First-principles data

With PBEsol, we obtain for CaSrHfTiO6 (Pmm2) a Hill-averaged shear modulus G_H of 60.05 GPa and an aggregate Young's modulus Y (VRH) of 156.6 GPa.

With PET-OMAD-S+D3(BJ) (machine-learned potential), we obtain for ZrSi5C6 (P31m) a Hill-averaged shear modulus G_H of 121.2 GPa, an aggregate Young's modulus Y (VRH) of 303.6 GPa, a single-crystal elastic constant C11 of 370.7 GPa, a single-crystal elastic constant C12 of 152.1 GPa, a single-crystal elastic constant C13 of 97.45 GPa and a single-crystal elastic constant C33 of 406.7 GPa.

Calculations on In3PAsSb (P3m1) with LDA (remark: doubtful) yield a Hill-averaged shear modulus G_H of 24.56 GPa, an aggregate Young's modulus Y (VRH) of 64.39 GPa, a single-crystal elastic constant C11 of 91.77 GPa, a single-crystal elastic constant C12 of 43.51 GPa, a single-crystal elastic constant C13 of 33.04 GPa and a single-crystal elastic constant C33 of 107.5 GPa.

Calculations on hexagonal close-packed nickel with EAM (force field) yield a Hill-averaged shear modulus G_H of 78.90 GPa, an aggregate Young's modulus Y (VRH) of 205.9 GPa, an E − E_fcc of 2.40 meV/atom, an isotropic Poisson ratio (VRH) of 0.305, a longitudinal wave velocity of the polycrystalline aggregate of 5.606 km/s and a v_t (polycrystal) of 2.969 km/s. Experiment gives Ni (Fm-3m) a shear modulus of 76 GPa (electroformed), a Young's modulus of 199.5 GPa (293 K, unmagnetised, soft) and a longitudinal speed of sound of 5608 m/s (293 K, unmagnetized, soft). Experiment gives Ni (fcc, Fm-3m) a transverse speed of sound of 3105 m/s (polycrystal). Experiment gives Ni (phase not stated) a Poisson's ratio of 0.31 (commercially pure, 99.5% Ni).

Calculations on InGa2N3 (Imm2) with PBEsol yield a Hill-averaged shear modulus G_H of 83.66 GPa, an aggregate Young's modulus Y (VRH) of 215.2 GPa, an isotropic Poisson ratio (VRH) of 0.286, an empirically predicted hardness H_V of 12.63 GPa and a longitudinal wave velocity of the polycrystalline aggregate of 6.556 km/s.

Calculations on ordered W0.5Mo0.5 (Cmmm) with EAM (force field) yield a Hill-averaged shear modulus G_H of 140.0 GPa, an aggregate Young's modulus Y (VRH) of 362.2 GPa, an energy relative to the Cmme phase of 4.60 meV/atom, an isotropic Poisson ratio (VRH) of 0.293, a longitudinal wave velocity of the polycrystalline aggregate of 5.715 km/s and a v_t (polycrystal) of 3.091 km/s.

Calculations on B2 TiZn with PBEsol (remark: doubtful) yield a Hill-averaged shear modulus G_H of 56.52 GPa, an aggregate Young's modulus Y (VRH) of 148.7 GPa, a single-crystal elastic constant C11 of 161.2 GPa and an isotropic Poisson ratio (VRH) of 0.315.

With MACE-MPA-0 (machine-learned potential), we obtain for ScNiAs (F-43m) a Hill-averaged shear modulus G_H of 68.11 GPa, an aggregate Young's modulus Y (VRH) of 174.9 GPa, a single-crystal elastic constant C11 of 209.1 GPa, a single-crystal elastic constant C12 of 97.65 GPa, a single-crystal elastic constant C44 of 77.91 GPa and an isotropic Poisson ratio (VRH) of 0.284.